Within r²SCAN, B1 LiH (at a temperature of 300 K) is found to have a phonon frequency below which 50% of the heat is carried of 207 1/cm and a phonon frequency below which 90% of the heat is carried of 355 1/cm.
MgZn2-type CrBe2 (at a temperature of 300 K) was studied in r²SCAN, where its phonon frequency below which 50% of the heat is carried equals 132 1/cm and its phonon frequency below which 90% of the heat is carried equals 222 1/cm.
Within r²SCAN+U, magnesium iron palladium oxide (MgFe2PdO6) (R3, rhombohedral) (at a temperature of 600 K) is found to have a phonon frequency below which 50% of the heat is carried of 81 1/cm and a phonon frequency below which 90% of the heat is carried of 172 1/cm.
BiIn2SbO8 (Cmmm, orthorhombic) (at a temperature of 300 K) was studied in r²SCAN, where its phonon frequency below which 50% of the heat is carried equals 74 1/cm and its phonon frequency below which 90% of the heat is carried equals 187 1/cm.
Within r²SCAN+rVV10, GaSiAsS (P3m1) (at 300 K) is found to have a phonon frequency below which 50% of the heat is carried of 72 1/cm and a phonon frequency below which 90% of the heat is carried of 131 1/cm.
Within r²SCAN, hafnium aluminum nitride (Hf3AlN) (Cmcm, orthorhombic) (at a temperature of 300 K) is found to have a phonon frequency below which 50% of the heat is carried of 85 1/cm and a phonon frequency below which 90% of the heat is carried of 134 1/cm.
Li2ZnSiO4 (Pmn21) (at 600 K) was studied in r²SCAN, where its phonon frequency below which 50% of the heat is carried equals 72 1/cm and its phonon frequency below which 90% of the heat is carried equals 188 1/cm.
NiSnF4 (P-1) (at 300 K) was studied in r²SCAN+U, where its phonon frequency below which 50% of the heat is carried equals 52 1/cm and its phonon frequency below which 90% of the heat is carried equals 294 1/cm.
Within r²SCAN+rVV10, barium tin antimonide (Ba2SnSb2) (Cmc21, orthorhombic) (at a temperature of 300 K) is found to have a phonon frequency below which 50% of the heat is carried of 30 1/cm and a phonon frequency below which 90% of the heat is carried of 73 1/cm.
Sr2CuCl6 (P21/c) (at 300 K) was studied in r²SCAN+rVV10, where its phonon frequency below which 50% of the heat is carried equals 30 1/cm and its phonon frequency below which 90% of the heat is carried equals 97 1/cm.
calcium zinc phosphide (CaZnP) (C2/m, monoclinic) (at a temperature of 600 K) was studied in r²SCAN, where its phonon frequency below which 50% of the heat is carried equals 61 1/cm and its phonon frequency below which 90% of the heat is carried equals 173 1/cm.
AsI3 (R-3, rhombohedral) (at a temperature of 300 K) was studied in r²SCAN+rVV10, where its phonon frequency below which 50% of the heat is carried equals 25 1/cm and its phonon frequency below which 90% of the heat is carried equals 165 1/cm.
barium silver scandium telluride (BaAgScTe3) (Cmcm, orthorhombic) (at a temperature of 300 K) was studied in r²SCAN+rVV10, where its phonon frequency below which 50% of the heat is carried equals 30 1/cm and its phonon frequency below which 90% of the heat is carried equals 100 1/cm.
Within r²SCAN, neodymium hafnium sulfide (Nd2HfS5) (Pnma, orthorhombic) (at a temperature of 300 K) is found to have a phonon frequency below which 50% of the heat is carried of 44 1/cm and a phonon frequency below which 90% of the heat is carried of 111 1/cm.
Within r²SCAN+rVV10, gamma-In2Se3 (P61, hexagonal) (at a temperature of 600 K) is found to have a phonon frequency below which 50% of the heat is carried of 21 1/cm and a phonon frequency below which 90% of the heat is carried of 37 1/cm.
silver gallium sulfide (AgGa5S8) (P-42m, tetragonal) (at a temperature of 600 K) was studied in r²SCAN, where its phonon frequency below which 50% of the heat is carried equals 62 1/cm and its phonon frequency below which 90% of the heat is carried equals 120 1/cm.
Within r²SCAN, Ca2Nb2O7 (C2/m) (at 300 K) is found to have a phonon frequency below which 50% of the heat is carried of 55 1/cm and a phonon frequency below which 90% of the heat is carried of 227 1/cm.
tantalum nickel sulfide (TaNiS5) (Cmcm, orthorhombic) (at a temperature of 600 K) was studied in r²SCAN+rVV10, where its phonon frequency below which 50% of the heat is carried equals 56 1/cm and its phonon frequency below which 90% of the heat is carried equals 152 1/cm.
Al3Te3I (Pnma) (at 300 K) was studied in r²SCAN+rVV10, where its phonon frequency below which 50% of the heat is carried equals 47 1/cm and its phonon frequency below which 90% of the heat is carried equals 92 1/cm.
Within r²SCAN+rVV10, Cs2AgTaS4 (Fddd) (at 300 K) is found to have a phonon frequency below which 50% of the heat is carried of 25 1/cm and a phonon frequency below which 90% of the heat is carried of 100 1/cm.
Ti2Pd2GaBi intermetallic (I-42d, tetragonal) (at a temperature of 600 K) was studied in r²SCAN, where its phonon frequency below which 50% of the heat is carried equals 40 1/cm and its phonon frequency below which 90% of the heat is carried equals 75 1/cm.
Within r²SCAN, Sr-hardystonite (Sr2ZnSi2O7) (at a temperature of 600 K) is found to have a phonon frequency below which 50% of the heat is carried of 48 1/cm and a phonon frequency below which 90% of the heat is carried of 210 1/cm.
potassium lithium sulfide (KLiS) (P4/nmm, tetragonal) (at a temperature of 600 K) was studied in r²SCAN, where its phonon frequency below which 50% of the heat is carried equals 63 1/cm and its phonon frequency below which 90% of the heat is carried equals 172 1/cm.
ordered AlSb0.25As0.75 (P-43m, cubic) (at a temperature of 300 K) was studied in r²SCAN+rVV10, where its phonon frequency below which 50% of the heat is carried equals 62 1/cm and its phonon frequency below which 90% of the heat is carried equals 115 1/cm.
Within r²SCAN+U, iron molybdenum oxide (Fe2MoO4) (C2/m, monoclinic) (at a temperature of 300 K) is found to have a phonon frequency below which 50% of the heat is carried of 74 1/cm and a phonon frequency below which 90% of the heat is carried of 153 1/cm.
strontium calcium bismuth oxide (Sr2Ca2Bi2O) (I4/mmm, tetragonal) (at a temperature of 300 K) was studied in r²SCAN+rVV10, where its phonon frequency below which 50% of the heat is carried equals 43 1/cm and its phonon frequency below which 90% of the heat is carried equals 184 1/cm.
NaYMgWO6 (P21, monoclinic) (at a temperature of 300 K) was studied in r²SCAN, where its phonon frequency below which 50% of the heat is carried equals 59 1/cm and its phonon frequency below which 90% of the heat is carried equals 135 1/cm.
Within r²SCAN+rVV10, BaCu2Te2 (Pnma) (at 300 K) is found to have a phonon frequency below which 50% of the heat is carried of 45 1/cm and a phonon frequency below which 90% of the heat is carried of 100 1/cm.
PdGeSe3 (C2/m, monoclinic) (at a temperature of 600 K) was studied in r²SCAN+rVV10, where its phonon frequency below which 50% of the heat is carried equals 54 1/cm and its phonon frequency below which 90% of the heat is carried equals 112 1/cm.
barium scandium tungsten oxide (Ba6Sc2W3O18) (R-3m, rhombohedral) (at a temperature of 300 K) was studied in r²SCAN, where its phonon frequency below which 50% of the heat is carried equals 55 1/cm and its phonon frequency below which 90% of the heat is carried equals 256 1/cm.
Within r²SCAN+U, orthorhombic ErCoO3 (at a temperature of 300 K) is found to have a phonon frequency below which 50% of the heat is carried of 71 1/cm and a phonon frequency below which 90% of the heat is carried of 251 1/cm.
CuU3O10 (P-1) (at 300 K) was studied in r²SCAN, where its phonon frequency below which 50% of the heat is carried equals 48 1/cm and its phonon frequency below which 90% of the heat is carried equals 226 1/cm.